Ir(cyclo-C(CH₂)CHCHCHCH)* → Ir* + cyclo-C(CH₂)CHCHCHCH* on Ir(100)
functional: harmonic transition-state theory on rev-vdW-DF2
remark: this method missed its lab check on barriers; an adsorbate's ring lies on the surface, and has nearly left its metal
log10 of the forward rate coefficient in s⁻¹ at 200 °C: -2.6
log10 of the forward rate coefficient in s⁻¹ at 300 °C: 0.2
log10 of the forward rate coefficient in s⁻¹ at 400 °C: 2.2

Ti(CH₃)Cl₃_ads + H_ads → Ti(CH₃)Cl₂_ads + HCl_ads on mixed Si/Ti-terminated C54-TiSi₂(131) (a < b < c)
functional: harmonic transition-state theory on RPBE//rev-vdW-DF2
remark: the path's real top is probably higher; probably too high; only an estimate, as no saddle converged; a reactant or product has no intact minimum
log10 of the forward rate coefficient in s⁻¹ per surface site at 200 °C, for unit coverages of the reactants: -8.2
log10 of the forward rate coefficient in s⁻¹ per surface site at 300 °C, for unit coverages of the reactants: -4.1
log10 of the forward rate coefficient in s⁻¹ per surface site at 400 °C, for unit coverages of the reactants: -1.3

elementary step SiHCl* → SiH* + Cl* at the Co/Si-terminated (110) surface of CoSi₂
functional: harmonic transition-state theory on r2SCAN+rVV10//rev-vdW-DF2
remark: the same calculation in rev-vdW-DF2 missed its lab check on barriers
log10 of the forward rate coefficient in s⁻¹ at 200 °C: 9.8
log10 of the forward rate coefficient in s⁻¹ at 300 °C: 10.3
log10 of the forward rate coefficient in s⁻¹ at 400 °C: 10.6
log10 of the reverse reaction rate per site in s⁻¹ at unit coverages and 300 °C: 5.1

Ni(CO)₄* → Ni(CO)₃* + CO* over NiSi(111) terminated by Ni and Si, Cl precoverage 5.2 nm⁻², 1.16 nm² cell
functional: harmonic transition-state theory on RPBE//rev-vdW-DF2
remark: an adsorbed state may be short-lived; the barrier may be far too high, as the path may not begin at the reactant's lowest pose; the layer rearranges into a higher form than its reference, and a lower one may exist; the search may have missed a lower arrangement of the layer; the barrier may be far too high, as the top wasn't joined to the reactant; no saddle, as the path falls straight to the products; may be too fast, as any rise to the separated fragments isn't counted; the reactant is unbound in this method, so this means little
log10 of the forward rate coefficient in s⁻¹ at 200 °C: -10.3
log10 of the forward rate coefficient in s⁻¹ at 300 °C: -6.6
log10 of the forward rate coefficient in s⁻¹ at 400 °C: -4.0

reaction Al(C2H5)(dmap)* → Al(C2H5)* + dmap* on Al/Cu-terminated θ-CuAl2(101), dmap: 1-dimethylamino-2-propoxide
functional: harmonic transition-state theory on r2SCAN+rVV10//rev-vdW-DF2
remark: the same calculation in rev-vdW-DF2 missed its lab check on barriers
log10 of the forward rate coefficient in s⁻¹ at 200 °C: -2.4
log10 of the forward rate coefficient in s⁻¹ at 300 °C: 0.4
log10 of the forward rate coefficient in s⁻¹ at 400 °C: 2.5
log10 of the reverse reaction rate per site in s⁻¹ at unit coverages and 300 °C: 4.7

reaction Ni(tmeda)Cl2* → Ni(tmeda)Cl* + Cl* on Al/Ni-terminated NiAl(110) precovered with 3.0 CH3CH(CH2)CH3 per nm², 1.64 nm² cell, tmeda: tetramethylethylenediamine
functional: harmonic transition-state theory on RPBE//rev-vdW-DF2
remark: the barrier may be far too high, as the path may not begin at the reactant's lowest pose; may be too fast, as any rise to the separated fragments isn't counted; may be bound too weakly, as this method favours another spin; the reactant is unbound in this method, so this means little
log10 of the forward rate coefficient in s⁻¹ at 200 °C: -5.8
log10 of the forward rate coefficient in s⁻¹ at 300 °C: -2.6
log10 of the forward rate coefficient in s⁻¹ at 400 °C: -0.4

reaction Si2H6* → SiH3SiH2* + H* on Si-terminated IrSi(011) (axes b < a < c) precovered with 4.4 PF3 per nm², 1.57 nm² cell
functional: harmonic transition-state theory on rev-vdW-DF2
remark: this method missed its lab check on clean surfaces' barriers; the saddle has no imaginary mode on a rigid slab
log10 of the forward rate coefficient in s⁻¹ at 200 °C: 9.3
log10 of the forward rate coefficient in s⁻¹ at 300 °C: 9.5
log10 of the forward rate coefficient in s⁻¹ at 400 °C: 9.7

Cl atom transfer from adsorbed SiCl₂F₂ to the Si-terminated Mo₅Si₃(110) surface, leaving SiClF₂*
functional: harmonic transition-state theory on r2SCAN+rVV10//rev-vdW-DF2
remark: the same calculation in rev-vdW-DF2 missed its lab check on barriers
log10 of the forward rate coefficient in s⁻¹ at 200 °C: 6.0
log10 of the forward rate coefficient in s⁻¹ at 300 °C: 7.1
log10 of the forward rate coefficient in s⁻¹ at 400 °C: 7.8
log10 of the reverse reaction rate per site in s⁻¹ at unit coverages and 300 °C: -4.4
log10 of the probability of reaction per surface impingement from the gas at 300 °C: -6.1

the reaction CCO* → C2* + O* on Mo(321) precovered with 18.9 O per nm², 1.11 nm² cell
functional: harmonic transition-state theory on rev-vdW-DF2
remark: this method missed its lab check on clean surfaces' barriers; the surface itself rearranges; the layer rearranges into a lower form than its reference; an adsorbed state may be short-lived; the layer has a lower arrangement that the search missed; the barrier may be too high, as the path starts above the reactants' lowest state; counts from the reactant's rearranged layer; the top may be too high, as its layer is in a higher form than the reactant's; may include a further rebuilding of the surface
log10 of the forward rate coefficient in s⁻¹ at 200 °C: -24.4
log10 of the forward rate coefficient in s⁻¹ at 300 °C: -18.1
log10 of the forward rate coefficient in s⁻¹ at 400 °C: -13.7

reaction CoCp2* + O* → Co(Cp)* + cyclo[CH(O)CHCHCHCH]* on Co(0001)
functional: harmonic transition-state theory on optB88-vdW//rev-vdW-DF2
remark: the same calculation in rev-vdW-DF2 missed its lab check on barriers; only an estimate, as no saddle converged
log10 of the forward rate coefficient in s⁻¹ per surface site at 200 °C, for unit coverages of the reactants: -0.7
log10 of the forward rate coefficient in s⁻¹ per surface site at 300 °C, for unit coverages of the reactants: 1.6
log10 of the forward rate coefficient in s⁻¹ per surface site at 400 °C, for unit coverages of the reactants: 3.1
log10 of the reverse reaction rate per site in s⁻¹ at unit coverages and 300 °C: -0.6

the reaction Al(CH3)2ClI* → Al(CH3)2I* + Cl* on Al/Cu-terminated η2-CuAl(001) (axes b < c < a)
functional: harmonic transition-state theory on r2SCAN+rVV10//rev-vdW-DF2
remark: the same calculation in rev-vdW-DF2 missed its lab check on barriers
log10 of the forward rate coefficient in s⁻¹ at 200 °C: 5.5
log10 of the forward rate coefficient in s⁻¹ at 300 °C: 6.7
log10 of the forward rate coefficient in s⁻¹ at 400 °C: 7.6
log10 of the reverse reaction rate per site in s⁻¹ at unit coverages and 300 °C: 4.5

the reaction Rh(acac)(cod)* + O* → Rh(acac)* + cyclo[CH(O)CH2CH2CHCHCH2CH2CH]* on Rh(111) precovered with 5.1 O per nm², 1.57 nm² cell, acac: acetylacetonate, cod: 1,5-cyclooctadiene
functional: harmonic transition-state theory on rev-vdW-DF2
remark: this method missed its lab check on clean surfaces' barriers; the barrier may be far too high, as the path may not begin at the reactant's lowest pose; the path may rise further; only an estimate, as no saddle converged; may be too fast, as any rise to the separated fragments isn't counted
log10 of the forward rate coefficient in s⁻¹ per surface site at 200 °C, for unit coverages of the reactants: -18.1
log10 of the forward rate coefficient in s⁻¹ per surface site at 300 °C, for unit coverages of the reactants: -12.7
log10 of the forward rate coefficient in s⁻¹ per surface site at 400 °C, for unit coverages of the reactants: -8.9

cleavage of CH₃NH* into CH₂NH* + H* on a D0₂₃ ZrAl₃(110) slab terminated by Al
functional: harmonic transition-state theory on optB88-vdW//rev-vdW-DF2
remark: the same calculation in rev-vdW-DF2 missed its lab check on barriers
log10 of the forward rate coefficient in s⁻¹ at 200 °C: -7.7
log10 of the forward rate coefficient in s⁻¹ at 300 °C: -4.2
log10 of the forward rate coefficient in s⁻¹ at 400 °C: -1.6
log10 of the reverse reaction rate per site in s⁻¹ at unit coverages and 300 °C: 3.0

elementary step NH* + O* → OH* + N* on Ni₂Al₃(101̄1) with Al termination
functional: harmonic transition-state theory on RPBE//rev-vdW-DF2
remark: a much lower path may exist
log10 of the forward rate coefficient in s⁻¹ per surface site at 200 °C, for unit coverages of the reactants: -5.9
log10 of the forward rate coefficient in s⁻¹ per surface site at 300 °C, for unit coverages of the reactants: -2.6
log10 of the forward rate coefficient in s⁻¹ per surface site at 400 °C, for unit coverages of the reactants: -0.3
log10 of the reverse reaction rate per site in s⁻¹ at unit coverages and 300 °C: -1.0

elementary step AlCl₃* → AlCl₂* + Cl* on the Al termination of Al₃Ti(110) at 6.4 nm⁻² I precoverage, 1.4 nm² cell
functional: harmonic transition-state theory on r2SCAN+rVV10//rev-vdW-DF2
remark: the same calculation in rev-vdW-DF2 missed its lab check on clean surfaces' barriers; an adsorbed state may be short-lived; the layer has a lower arrangement that the search missed; the saddle has no imaginary mode on a rigid slab; getting through the layer probably has a higher barrier; the saddle is mainly another motion than the bond's breaking; may be too fast, as any rise to the separated fragments isn't counted
log10 of the forward rate coefficient in s⁻¹ at 200 °C: -4.7
log10 of the forward rate coefficient in s⁻¹ at 300 °C: -1.9
log10 of the forward rate coefficient in s⁻¹ at 400 °C: 0.1

the reaction H2O* + O* → 2 OH* on Ru(10-15) precovered with 8.9 O per nm², 1.35 nm² cell
functional: harmonic transition-state theory on rev-vdW-DF2
remark: this method missed its lab check on clean surfaces' barriers; the layer rearranges into a higher form than its reference, and a lower one may exist; the search may have missed a lower arrangement of the layer
log10 of the forward rate coefficient in s⁻¹ per surface site at 200 °C, for unit coverages of the reactants: 10.2
log10 of the forward rate coefficient in s⁻¹ per surface site at 300 °C, for unit coverages of the reactants: 10.6
log10 of the forward rate coefficient in s⁻¹ per surface site at 400 °C, for unit coverages of the reactants: 10.9
log10 of the reverse reaction rate per site in s⁻¹ at unit coverages and 300 °C: 9.2